Calculated properties

According to PBE0, the (100) surface of Y2ScInN4 (space group I4/mmm) (11.9 Å film) has an electron affinity of 2.41 eV. According to HSE06, the (111) surface of Cs2TiCl6 (space group Fm-3m) (17.6 Å film) has an ionization potential of 7.55 eV. According to PBEsol, a neutral tungsten monovacancy in ordered W₀.₅Mo₀.₅O₃ (space group P4mm) (32-atom cell) has a net spin moment of the cell of 4.001 μB and a largest spin moment on one atom of 1.191 μB. At the PBE+D3(BJ) level, CdZnBr4 (space group C2/m) (remark: doubtful) shows a hole mass (harmonic mean over directions) of 1.302 m_e. According to PBE+D3(BJ), bromine on the sulfur site in Sb₂STe₂ (space group R3m) (1 in 7) has a lattice constant a of 4.185 Å, a lattice constant c of 28.98 Å, a mean distance from the doped site to its 3 nearest neighbours of 3.074 Å and a change in volume per atom of 1.946 %. At the PBEsol level, Ti4CN3 (space group Pm-3m) shows a volume of 9.4 Å³ per atom. At the r2SCAN level, a neutral nitrogen monovacancy in HfZrCN (space group P3m1) (36-atom cell) shows a mean outward shift of the defect site's first shell of neighbours of 0.064 Å and a largest shift of a host atom of 0.137 Å. At the PBE level, zinc on the palladium site in Co₂PtPdSi₂ (space group P4̄m2) (1 in 4) shows a lattice constant a of 3.897 Å, a lattice constant c of 5.468 Å, a mean distance from the doped site to its 10 nearest neighbours of 2.634 Å and a change in volume per atom of -0.146 %. At the r2SCAN level, a 4H-SiC(101̄0) slab (10.7 Å film, hydrogen-capped) shows a calculated band gap of 2.99 eV. Experiment gives bulk SiC (4H, P63mc) a band gap of 3.3 eV (indirect). At the HSE06@PBE level, a CsKTe₃(110) slab (space group Cmc2₁) (6.9 Å film) shows a calculated band gap of 1.82 eV. At the PBE+D3(BJ) level, a sheet of Janus SnSSe (space group P3m1) (5 layers) (remark: doubtful) shows an ionization potential of 6.36 eV. At the PBE level, In₂GaAl₃P₆ (space group Cm) shows a density of 3.472 g/cm³, a mean distance to the nearest neighbour of 2.408 Å, a lattice constant a of 6.922 Å, a lattice constant b of 11.99 Å, a lattice constant c of 6.917 Å and a β of the conventional cell of 109.5 °.